Calculated properties

Cs2InBiBr6 (space group Fm-3m) by evGW0@PBEsol => calculated lowest direct band-gap energy E_dir 1.607 eV
cubic GeTiO3 by rev-vdW-DF2+U => median of the optical transition energies 4.680 eV, Poisson's ratio from the Hill-averaged bulk and shear moduli 0.293, polycrystalline longitudinal elastic wave velocity v_l 7.944 km/s, transverse acoustic velocity v_T in polycrystalline form 4.298 km/s, Θ_D (elastic) 626.0 K
TlYbS2 (space group P63/mmc) by MS2 => volume 24.7 Å^3/atom
TaV2Si6 (space group C222), -1.5% biaxial strain in the (001) plane by r²SCAN => a-axis length 4.585 Å, lattice parameter b 7.867 Å, c-axis length 6.437 Å, density ρ 6.456 g cm⁻³, avg. NN distance r_NN 2.486 Å, minimum first-shell distance around Ta 2.581 Å
La2Ni2SnSiN2 (space group P4mm) by WC => volume 16.5 Å^3/atom
YCu2GeP (space group I4mm), on the lattice of YRu2GeP by r²SCAN => avg. NN distance r_NN 2.533 Å, mean bond length between the Cu site and its 4 nearest neighbours 2.411 Å
Ba4Sn3Ge9 (space group Cm), -0.8% uniaxial strain along [001] by r²SCAN => a-axis length 11.52 Å, lattice parameter b 11.38 Å, c-axis length 8.535 Å, density ρ 6.092 g cm⁻³, avg. NN distance r_NN 2.824 Å, minimum first-shell distance around Ba 3.396 Å
MnFePtCo (space group Imm2), -3.6% uniaxial strain along [100], other dimensions held by LDA => net spin moment 0.00 Bohr magnetons per atom